Q: What does DFT-r2SCAN give for Ca₃CuSn₃ (space group C2/m)?
A: The states at the Fermi level is 0.26 per eV per atom.

Q: What does DFT-r2SCAN give for Rb₂NaZnF₆ (space group Fm3̄m)?
A: The states at the Fermi level is 0.63 per eV per atom.

Q: What does DFT-r2SCAN give for KLiRu₂O₈ (space group C2/m)?
A: The states at the Fermi level is 0.59 per eV per atom.

Task: estimate the DFT-r2SCAN result for Be (space group P6₃/mmc).
Answer: states at the Fermi level 0.056 per eV per atom

Q: What does DFT-r2SCAN give for Y2NiPd (space group Pmc21)?
A: The states at the Fermi level is 0.71 per eV per atom.

Q: What does DFT-r2SCAN give for Cu₂ZrSb₂O₄Se₂ (space group I4/mmm)?
A: The states at the Fermi level is 0.008 per eV per atom.

Task: estimate the DFT-r2SCAN result for Y₃Zn₂In₃ (space group Cmcm).
Answer: states at the Fermi level 0.42 per eV per atom

Task: estimate the DFT-r2SCAN result for Ba₂Sr₃Mg₄ (space group P3̄m1).
Answer: states at the Fermi level 0.97 per eV per atom